First-principles data

Formula, Symmetry, Functional, Result
SrInBi₄, "Cmcm, #63", r2SCAN+rVV10, product of resistivity and electron mean free path along the least favourable axis 23.2 ×10⁻¹⁶ Ω m²
Rh₁₂Si₅, "I4/m, #87", r2SCAN, product of resistivity and electron mean free path along the least favourable axis 24.0 ×10⁻¹⁶ Ω m²
MgRu₂Sn₂, "P4/mbm, #127", r2SCAN, product of resistivity and electron mean free path along the least favourable axis 22.0 ×10⁻¹⁶ Ω m²
V₄SbSe₈, "I4̄m2, #119", r2SCAN, product of resistivity and electron mean free path along the least favourable axis 63.9 ×10⁻¹⁶ Ω m²; degree of spin polarization of the current -40 %
BaSr₃In₃, "R3̄m, #166", r2SCAN, product of resistivity and electron mean free path along the least favourable axis 26.7 ×10⁻¹⁶ Ω m²
La₂Ni₂InAl, "Cm, #8", r2SCAN, product of resistivity and electron mean free path along the least favourable axis 29.9 ×10⁻¹⁶ Ω m²
Pd₁₄PtTe, "Amm2, #38", r2SCAN, product of resistivity and electron mean free path along the least favourable axis 20.4 ×10⁻¹⁶ Ω m²; degree of spin polarization of the current -5 %
La2RhAu3Al4, P-4m2, r2SCAN, product of resistivity and electron mean free path along the least favourable axis 51.1 ×10⁻¹⁶ Ω m²